At the DFT (PBEsol) level, Hf₄Si₂CP (space group P3̄m1, trigonal) (remark: without LO-TO splitting) shows a top zone-centre optical mode of 535 cm-1. According to MACE-MPA-0 (machine-learned potential), LaYBiO₂ (space group P4/mmm, tetragonal) (remark: without LO-TO splitting) has a top zone-centre optical mode of 462 cm-1. According to EAM (force field), CoNiCu5 (space group Cm) (remark: without LO-TO splitting) has a top zone-centre optical mode of 286 cm-1. At the PET-OMAD-S (machine-learned potential) level, Ca₂Ag (space group I4/mmm, tetragonal) (remark: without LO-TO splitting) shows a top zone-centre optical mode of 172 cm-1. At the r2SCAN+D3(BJ) level, C₁₂H₁₄Ru (space group P2₁2₁2₁, orthorhombic) (P = 4.5 GPa) (remark: without LO-TO splitting) shows a top zone-centre optical mode of 3250 cm-1. At the DFT (PBEsol) level, ordered PbMg₀.₅Zn₀.₅S₂ (space group Pmm2, orthorhombic) (remark: without LO-TO splitting) shows a top zone-centre optical mode of 278 cm-1. At the DFT (PBEsol) level, V₂RhPt (space group P4/mmm, tetragonal) (remark: without LO-TO splitting) shows a top zone-centre optical mode of 309 cm-1. At the PET-OMat-S (machine-learned potential) level, ScPt₅As (space group P4/mmm, tetragonal) (remark: without LO-TO splitting) shows a top zone-centre optical mode of 255 cm-1. At the rVV10 level, C₄H₇BrINS₂ (space group Cc, monoclinic) (remark: without LO-TO splitting) shows a top zone-centre optical mode of 3079 cm-1. At the r2SCAN meta-GGA level, Cs2MgGeS4 (space group I-42m) (remark: without LO-TO splitting) shows a top zone-centre optical mode of 387 cm-1. At the PET-OMat-S (machine-learned potential) level, Fe4O5 (space group I4/m) (remark: without LO-TO splitting) shows a top zone-centre optical mode of 529 cm-1. According to PET-OMat-S (machine-learned potential), Ni₄CuIn₅ (space group P3m1, trigonal) (remark: without LO-TO splitting) has a top zone-centre optical mode of 233 cm-1.